First-principles data

Within r²SCAN, BaSrAu3 (space group Cmcm) is found to have a width of the hyperbolic region of 0.00 eV and an interband ε_2 averaged over 800–2500 nm of 20.

Ta5Zn (space group P4/mmm) was studied in r²SCAN, where its width of the hyperbolic region equals 0.00 eV and its interband ε_2 averaged over 800–2500 nm equals 44.

Sr2Pd2Cu (space group C2/c) was studied in r²SCAN, where its width of the hyperbolic region equals 0.00 eV and its interband ε_2 averaged over 800–2500 nm equals 26.

tetragonal Sr-Ca-La-Rh compound SrCaLa2Rh (space group P4/mmm) was studied in r²SCAN, where its width of the hyperbolic region equals 0.00 eV and its interband ε_2 averaged over 800–2500 nm equals 29.

Within r²SCAN, YZrZn3 (space group Cmcm) is found to have a width of the hyperbolic region of 0.00 eV and an interband ε_2 averaged over 800–2500 nm of 34.

Within r²SCAN, monoclinic Li-Au-Zn compound Li6Au5Zn (space group C2/m) is found to have a width of the hyperbolic region of 0.00 eV and an interband ε_2 averaged over 800–2500 nm of 35.

Within r²SCAN, tetragonal Sr-Ca-Mg compound Sr2CaMg5 (space group I4/mmm) is found to have a width of the hyperbolic region of 0.00 eV and an interband ε_2 averaged over 800–2500 nm of 28.

tetragonal Ni-Cu-Al compound Ni2CuAl (space group I4/mmm) was studied in r²SCAN, where its width of the hyperbolic region equals 0.00 eV and its interband ε_2 averaged over 800–2500 nm equals 25.

tetragonal Rh-Zn-Al compound Rh4Zn3Al (space group P4/mmm) was studied in r²SCAN, where its width of the hyperbolic region equals 0.00 eV and its interband ε_2 averaged over 800–2500 nm equals 16.

Within r²SCAN, tetragonal Mn-Co-Al compound MnCoAl5 (space group P4/mmm) is found to have a width of the hyperbolic region of 0.00 eV and an interband ε_2 averaged over 800–2500 nm of 24.

hexagonal Ba-Pd-Sn compound BaPd3Sn2 (space group P6/mmm) was studied in r²SCAN, where its width of the hyperbolic region equals 0.00 eV and its interband ε_2 averaged over 800–2500 nm equals 17.

Within r²SCAN, monoclinic Ni-Au-Zn compound NiAuZn4 (space group C2/m) is found to have a width of the hyperbolic region of 0.00 eV and an interband ε_2 averaged over 800–2500 nm of 27.